Calculated properties

V_O with added N near the a-Al2O3/a-In3GaZn2O8 interface, d_int = 2.6 Å (in a-In3GaZn2O8, from interface #1) / r2SCAN (remark: one site in one model; not checked against measurements) / binding energy of N relative to a free N atom (positive if bound), charge state +1 before and after binding 2.63 eV / binding energy of N relative to a free N atom (positive if bound), charge state 0 before and after binding 3.75 eV
an O vacancy with added N near the interface of amorphous Al2O3 on amorphous InGaZnO4, 0.4 Å into the amorphous Al2O3 from interface 2 / HSE06 (remark: one site in one model; not checked against measurements) / binding energy of N relative to a free N atom (positive if bound), charge state 0 before and after binding 4.56 eV
V_O + N near the interface of a-SiO2 on a-InGaZnO4 (model 2), d_int = 6.6 Å (in a-InGaZnO4, from interface #1) / r2SCAN (remark: one site in one model; a nearby site is lower; a lower state of another sort isn't counted; a lower structure may be missing; not checked against measurements) / energy gain on capture of a free N atom (positive if bound), Fermi level at the centre of the a-InGaZnO4 gap 4.32 eV
V_O with added N near the a-HfO2/a-InGa3Zn2O8 interface, d_int = 6.3 Å (in a-InGa3Zn2O8, from interface #1) / HSE06 (remark: one site in one model; not checked against measurements) / binding energy of N relative to a free N atom (positive if bound), charge state +1 before and after binding 4.36 eV / binding energy of N relative to a free N atom (positive if bound), charge state 0 before and after binding 4.07 eV / binding energy with respect to atomic N (positive = exothermic binding) at E_F = E_C of amorphous InGa3Zn2O8 5.18 eV